{"compound": "trigonal Bi2Pb2STe4", "space_group": "P-3m1", "method": "phonons at Γ and the response to a field (r2SCAN+rVV10)", "static dielectric constant εs (AMSET input)": 114.6, "effective polar optical phonon energy [meV]": 18}
{"compound": "GeBr2F2", "space_group": "C2/c", "method": "phonons at Γ and the response to a field (r2SCAN+rVV10)", "static dielectric constant εs (AMSET input)": 3.5, "effective polar optical phonon energy [meV]": 34}
{"compound": "tetragonal CuGaTe4Zn2", "space_group": "I-42m", "method": "phonons at Γ and the response to a field (r2SCAN)", "static dielectric constant εs (AMSET input)": 11.7, "effective polar optical phonon energy [meV]": 24}
{"compound": "rhombohedral Sb2Se2Te", "space_group": "R-3m", "method": "phonons at Γ and the response to a field (r2SCAN+rVV10)", "static dielectric constant εs (AMSET input)": 246.3, "effective polar optical phonon energy [meV]": 20}
{"compound": "Ag2MgGeO4", "space_group": "Pc", "system": "temperature: 600, bands: hse06, carriers: electrons, doping: 19", "method": "phonons at Γ and the response to a field (r2SCAN)", "static dielectric constant εs (AMSET input)": 9.0, "effective polar optical phonon energy [meV]": 42}
{"compound": "orthorhombic HgMgSe2", "space_group": "Pmn21", "method": "phonons at Γ and the response to a field (r2SCAN+rVV10)", "static dielectric constant εs (AMSET input)": 12.6, "effective polar optical phonon energy [meV]": 17}
{"compound": "orthorhombic GeSe2Sn", "space_group": "Pmc21", "method": "phonons at Γ and the response to a field (r2SCAN+rVV10)", "static dielectric constant εs (AMSET input)": 27.3, "effective polar optical phonon energy [meV]": 20}
{"compound": "monoclinic Cd4Se6Si", "space_group": "Cc", "method": "phonons at Γ and the response to a field (r2SCAN+rVV10)", "static dielectric constant εs (AMSET input)": 11.6, "effective polar optical phonon energy [meV]": 18}
{"compound": "orthorhombic AlCuSSe", "space_group": "I212121", "method": "phonons at Γ and the response to a field (r2SCAN)", "static dielectric constant εs (AMSET input)": 8.4, "effective polar optical phonon energy [meV]": 46}
{"compound": "CuPt-ordered AlAs2Ga", "space_group": "R3m", "method": "phonons at Γ and the response to a field (r2SCAN)", "static dielectric constant εs (AMSET input)": 11.8, "effective polar optical phonon energy [meV]": 40}
{"compound": "cubic BaO3Zr", "method": "phonons at Γ and the response to a field (r2SCAN)", "static dielectric constant εs (AMSET input)": 54.3, "effective polar optical phonon energy [meV]": 67}
{"compound": "orthorhombic Nb2Ni3Se8", "space_group": "Pbam", "system": "temperature: 300, bands: hse06, carriers: electrons, doping: 19", "method": "phonons at Γ and the response to a field (r2SCAN)", "static dielectric constant εs (AMSET input)": 18.1, "effective polar optical phonon energy [meV]": 20}